Calculated properties

compound	symmetry	system	method	remark	result
In-Ga-Zn oxide (amorphous, 3:2:1 metal atomic ratio)	-	O atom (bonded to 3 In and 1 Ga at 1.92 to 2.37 Å), defect-free, quenched sample 3	r2SCAN with semicore states	such values missed their lab check; a learned potential made the glass; the sign means little, as η is near 1	¹⁷O quadrupolar coupling constant C_Q -1.93 MHz
layered hexagonal ZnO doped with 25 cat% Cd, held flat	-	clamped to the wurtzite phase's (0001) plane at +2% biaxial strain, one quasi-random Zn36Cd12O48 cell	PBEsol	not checked against measurements	lattice constant a 3.387 angstrom; unit-cell dimension along the c axis 4.834 angstrom
bare Cu(110)	-	ordered monolayer of the carboxylic acid C7H6O2 (R-COOH → RCOO* + ½ H2, R = phenyl), 3.19 molecules per nm², 2 per cell	rev-vdW-DF2	this kind of calculation missed its lab check	monolayer thickness (top atom of the uncoated surface to top atom of the molecules, excluding H) 4.4 angstrom
elementary step CH3CH2OH* → CH3CHOH* + H* on Cl-covered Ru(0001) with 5.9 preadsorbed Cl atoms per nm²	-	1.02 nm² cell	r2SCAN+rVV10//rev-vdW-DF2	not checked against measurements	reaction energy relative to isolated adsorbed species, without coadsorbate interactions 0.28 eV
K atom inserted into amorphous Y2Si2O7	-	Fermi level at mid-gap	PBEsol on r2SCAN geometries	not checked against measurements; a learned potential made the glass	ground-state charge state 1 e
Mg-Nb co-doped m-HfO2 (P21/c), 3.12 cat% Mg and 6.25 cat% Nb	-	stress-free, one quasi-random Hf29Nb2MgO64 cell	LDA	not checked against measurements	shortest pseudocubic lattice parameter 5.035 angstrom; intermediate pseudocubic lattice parameter 5.130 angstrom; maximum pseudocubic lattice parameter 5.206 angstrom
a-In-Zn-O (cation ratio In:Zn = 1:5)	-	O atom (of a hydroxyl; neighbours Zn at 2.04 Å (which has 4 O), Zn at 2.13 Å (4 O), Zn at 2.17 Å (5 O); H at 0.975 Å; 0.97 Å from the defect) at interstitial H (charge +1; as a hydroxyl; nearest metals Zn at 2.4 Å, Zn at 2.4 Å, Zn at 2.5 Å, Zn at 2.8 Å and Zn at 2.8 Å)	r2SCAN with half a core hole	such values missed their lab check; a learned potential made the glass	O K-edge XANES onset shift (same atom, with defect minus without) 2.16 eV; shift of the intensity-weighted mean energy of the O K-edge absorption vs. the same atom with the defect absent 1.13 eV
monoclinic HfO2	-	complex formed by a Nb-on-Hf substitution and an Y-on-Hf substitution (NbHf–YHf), charge 0, atom: O with 1 Nb at 1.89 Å, 1 Hf at 2.17 Å and 1 Y at 2.24 Å, 1.9 Å from the defect	r2SCAN ΔSCF	such values missed their lab check	O 1s XPS chemical shift vs. the equivalent site in the defect-free crystal 0.17 eV; O 1s core-level shift with respect to the site-averaged pristine bulk value -0.08 eV; initial-state contribution to the O 1s core-level shift relative to the same site in the perfect crystal 0.43 eV; final-state contribution to the O 1s core-level shift relative to the same site in the perfect crystal -0.26 eV
amorphous Ga2O3	-	Ga atom (bonded to 5 O; 2.99 Å from the defect) at an O vacancy with one H 2.9 Å away (charge -1; as H on metal; the missing O was bonded to 3 Ga; the metals nearest to the vacant site are Ga at 1.3 Å, Ga at 1.6 Å, Ga at 2.6 Å, Ga at 3.5 Å and Ga at 3.5 Å)	HSE06 on r2SCAN geometries	such values missed their lab check; a learned potential made the glass; metals trap two of the electrons	NQCC C_Q for Ga-71 36.9 MHz
anatase TiO2(101) without adsorbates	-	reaction H2O → OH* + H* (dissociative adsorption), 1.16 nm² cell	transition-state theory on HSE06-D3(BJ)//r2SCAN+rVV10	r2SCAN+rVV10 missed its lab check on barriers	log10(k/s⁻¹) from the adsorbed state at 400 °C 7.5
reaction AlH3(N(CH3)3)* → AlH2(N(CH3)3)* + H* on Al-terminated Al3Ti(110) precovered with 6.4 I per nm²	-	1.4 nm² cell	rev-vdW-DF2	this method missed its lab check on clean surfaces' barriers; the layer has a lower arrangement that the search missed; any barrier to entering the layer is left out	TS energy vs. gas-phase reactant -1.07 eV
Al–Cp bond cleavage in CpAl(N(CH3)2)2* yielding Al(N(CH3)2)2* and surface-bound Cp on the Al/Ru termination of RuAl(110)	-	-	optB88-vdW//rev-vdW-DF2	this method puts whole depositions too far uphill; an adsorbate's ring lies on the surface, and has nearly left its metal	reaction energy relative to isolated adsorbed species, without coadsorbate interactions 0.26 eV
α-cristobalite SiO2(101) with 4.9 single silanols per nm²	-	etch step (*CH2)2(*O)SiF + HF(g) + NH3(g) → (*CH2)2SiF2 + *OH + NH3(g) (HF breaking the Si-O back bond, with NH3 as the proton's relay; CH2 in place of two of the site's O neighbours), 1.63 nm² cell	HSE06-D3(BJ)//r2SCAN+rVV10	r2SCAN+rVV10 missed its lab check on barriers	activation energy from the adsorbed state 1.67 eV; transition-state energy minus the sum of the isolated reactant energies 0.18 eV; Ea,rev (from adsorbed products) 0.62 eV
Al-Nb co-doped Pbcn HfO2 (6.25 cat.% Al, 6.25 cat.% Nb)	-	clamped to the polar phase's (001) plane at -2% biaxial strain, in its own lowest orientation, one quasi-random Hf28Al2Nb2O64 cell	r2SCAN	not checked against measurements	energy relative to the polar o-phase (Pca2_1) film -44.3 meV per formula unit
RhAl	Pm-3m	I trapped at a vacancy of Rh, I next to 8 Al and 6 Rh	PBEsol on rescaled r2SCAN geometries	not checked against measurements; the small cell strains the interstitial, raising its energy	interstitial I–vacancy binding energy without zero-point correction (positive = attractive) 6.41 eV; trapping energy of interstitial iodine at the vacancy (positive if trapping is favourable, including r2SCAN zero-point energy) 6.42 eV
homogeneous gas-phase protolytic reaction between Nb(CH3O)3F2 and CH3OH producing Nb(CH3O)4F and HF	-	-	collision-limit rate theory on PBE0-D3(BJ)//ωB97X-D3(BJ)	the same calculation in ωB97M-V missed its lab check on rates; no saddle was found, and the real rate may be far lower; a second search found a slower path, over a saddle	log10 of an upper bound on the high-pressure-limit rate coefficient in cm³ molecule⁻¹ s⁻¹ at 100 °C -13.9; log10 of an upper bound on the high-pressure-limit rate coefficient in cm³ molecule⁻¹ s⁻¹ at 200 °C -13.1; log10 of an upper bound on the high-pressure-limit rate coefficient in cm³ molecule⁻¹ s⁻¹ at 300 °C -12.6; log10 of an upper bound on the high-pressure-limit rate coefficient in cm³ molecule⁻¹ s⁻¹ at 400 °C -12.2